DFT results

bare Ta(110) surface, ordered monolayer of the thiol C6HF5S (R-SH → RS* + ½ H2, R = pentafluorophenyl), coverage 4.35 molecules nm⁻², 2 per surface cell
functional: optB88-vdW on rev-vdW-DF2 geometries
remark: this kind of calculation missed its lab check; such changes were mostly too negative; noisy by about 0.05 eV
work function change upon coating: -0.16 eV